First-principles data

Formula; Symmetry; Case; Theory; Result
tetragonal Co4Ni3Ga; No. 139; -0.5% biaxial strain in the (001) plane; PBEsol+DMFT; "largest paramagnetic-state d-shell local moment at long times 0.872 μB; maximum instantaneous local moment of a d shell 1.609 μB; effective mass enhancement 2.295"
Hf6NiGa2; P-62m; -; PBEsol+DMFT; "largest paramagnetic-state d-shell local moment at long times 0.028 μB; maximum instantaneous local moment of a d shell 1.067 μB; effective mass enhancement 1.012"
orthorhombic Cr3GeP; No. 63; -; PBEsol+DMFT; "largest paramagnetic-state d-shell local moment at long times 0.540 μB; maximum instantaneous local moment of a d shell 2.038 μB; effective mass enhancement 1.438"
rhombohedral Hf2Nb2WC5; No. 160; R3m order with 20% unlike pairs; PBEsol+DMFT; "largest paramagnetic-state d-shell local moment at long times 0.074 μB; maximum instantaneous local moment of a d shell 1.654 μB; effective mass enhancement 1.030"
orthorhombic Ti2PtAl3; No. 65; -; PBEsol+DMFT; "largest paramagnetic-state d-shell local moment at long times 0.281 μB; maximum instantaneous local moment of a d shell 1.647 μB; effective mass enhancement 1.246"
hexagonal TiCrB4; No. 191; on the lattice of MnCrB4; PBEsol+DMFT; "largest paramagnetic-state d-shell local moment at long times 0.430 μB; maximum instantaneous local moment of a d shell 1.907 μB; effective mass enhancement 1.340"
cubic HfFe2Al; No. 225; +1% uniaxial strain along [110]; PBEsol+DMFT; "largest paramagnetic-state d-shell local moment at long times 0.461 μB; maximum instantaneous local moment of a d shell 1.721 μB; effective mass enhancement 1.570"
tetragonal HfTiRu3; No. 99; -; PBEsol+DMFT; "largest paramagnetic-state d-shell local moment at long times 0.185 μB; maximum instantaneous local moment of a d shell 1.597 μB; effective mass enhancement 1.185"
triclinic Pd2TeSeS2; No. 1; -; PBEsol+DMFT; "largest paramagnetic-state d-shell local moment at long times 0.016 μB; maximum instantaneous local moment of a d shell 0.821 μB"
hexagonal Ni6ZnCd; No. 187; -; PBEsol+DMFT; "largest paramagnetic-state d-shell local moment at long times 0.250 μB; maximum instantaneous local moment of a d shell 0.992 μB; effective mass enhancement 2.118"
tetragonal FeCo2Sn; No. 123; +1.6% biaxial strain in the (001) plane; PBEsol+DMFT; "largest paramagnetic-state d-shell local moment at long times 2.574 μB; maximum instantaneous local moment of a d shell 2.759 μB"
Ba6Ni5O15; R32; -; PBEsol+DMFT; "largest paramagnetic-state d-shell local moment at long times 1.924 μB; maximum instantaneous local moment of a d shell 1.950 μB"
Zr2Co2Li; Immm; -; PBEsol+DMFT; "largest paramagnetic-state d-shell local moment at long times 0.125 μB; maximum instantaneous local moment of a d shell 1.430 μB; effective mass enhancement 1.189"
orthorhombic TiTaO4; No. 18; -; PBEsol+DMFT; "largest paramagnetic-state d-shell local moment at long times 0.817 μB; maximum instantaneous local moment of a d shell 1.339 μB"
wolframite-type NiMoO4; No. 13; -3% biaxial strain in the (001) plane; PBEsol+DMFT; "largest paramagnetic-state d-shell local moment at long times 1.809 μB; maximum instantaneous local moment of a d shell 1.869 μB"
hexagonal MoGe2; No. 180; -; PBEsol+DMFT; "largest paramagnetic-state d-shell local moment at long times 0.066 μB; maximum instantaneous local moment of a d shell 1.726 μB; effective mass enhancement 1.074"
orthorhombic MnTe2; No. 64; -0.8% biaxial strain in the (001) plane; PBEsol+DMFT; "largest paramagnetic-state d-shell local moment at long times 2.998 μB; maximum instantaneous local moment of a d shell 3.252 μB"
hexagonal Sc3CoGa3Ge2; No. 189; -; PBEsol+DMFT; "largest paramagnetic-state d-shell local moment at long times 0.091 μB; maximum instantaneous local moment of a d shell 1.388 μB; effective mass enhancement 1.066"
cubic NaMoTl2F6; No. 225; -; PBEsol+DMFT; "largest paramagnetic-state d-shell local moment at long times 2.862 μB; maximum instantaneous local moment of a d shell 2.956 μB"
Ni12AlAgCu2; P-1; +3% biaxial strain in the (010) plane; PBEsol+DMFT; "largest paramagnetic-state d-shell local moment at long times 0.340 μB; maximum instantaneous local moment of a d shell 1.024 μB; effective mass enhancement 2.226"
hexagonal FeCo4Pt; No. 191; -; PBEsol+DMFT; "largest paramagnetic-state d-shell local moment at long times 2.380 μB; maximum instantaneous local moment of a d shell 2.686 μB"
tetragonal TaMoCo4Al2; No. 123; -0.75% biaxial strain in the (001) plane; PBEsol+DMFT; "largest paramagnetic-state d-shell local moment at long times 0.556 μB; maximum instantaneous local moment of a d shell 1.762 μB; effective mass enhancement 1.931"
Heusler Co2MnGa; Fm-3m; -0.8% uniaxial strain along [110]; PBEsol+DMFT; "largest paramagnetic-state d-shell local moment at long times 3.214 μB; maximum instantaneous local moment of a d shell 3.441 μB"
tetragonal Cr8Co; No. 139; -; PBEsol+DMFT; "largest paramagnetic-state d-shell local moment at long times 0.843 μB; maximum instantaneous local moment of a d shell 1.982 μB; effective mass enhancement 1.685"